Task: estimate the r2SCAN meta-GGA result for tetragonal CaHfTiIr2 (space group I-4m2, tetragonal).
Answer: mean interband ε2 from 800 to 2500 nm 22

Q: What does r2SCAN meta-GGA give for orthorhombic HfTiFe (space group Imma, orthorhombic)?
A: The mean interband ε2 from 800 to 2500 nm is 45.

Task: estimate the r2SCAN meta-GGA result for NiIr2Pt (space group Pmm2).
Answer: mean interband ε2 from 800 to 2500 nm 100

Q: What does r2SCAN meta-GGA give for Sr2Au12Zn5 (space group R-3m)?
A: The mean interband ε2 from 800 to 2500 nm is 52.

Task: estimate the r2SCAN meta-GGA result for tetragonal PdAu2Zn (space group I4/mmm, tetragonal).
Answer: mean interband ε2 from 800 to 2500 nm 17

Q: What does r2SCAN meta-GGA give for Sc3IrGa3Si2 (space group P-62m)?
A: The mean interband ε2 from 800 to 2500 nm is 16.

Q: What does r2SCAN meta-GGA give for hexagonal TmAgSn (space group P-62m, hexagonal)?
A: The mean interband ε2 from 800 to 2500 nm is 20.

Task: estimate the r2SCAN meta-GGA result for hexagonal MgAl2 (space group P63/mmc, hexagonal).
Answer: mean interband ε2 from 800 to 2500 nm 100

Task: estimate the r2SCAN meta-GGA result for tetragonal Rh4Ir4Pt (space group I4/mmm, tetragonal).
Answer: mean interband ε2 from 800 to 2500 nm 78

Task: estimate the r2SCAN meta-GGA result for tetragonal La2YGaC (space group P4/mmm, tetragonal).
Answer: mean interband ε2 from 800 to 2500 nm 24

Task: estimate the r2SCAN meta-GGA result for orthorhombic Sr2AgGeSi2 (space group Fmmm, orthorhombic).
Answer: mean interband ε2 from 800 to 2500 nm 12

Q: What does r2SCAN meta-GGA give for V4InC2P (space group P-6m2)?
A: The mean interband ε2 from 800 to 2500 nm is 30.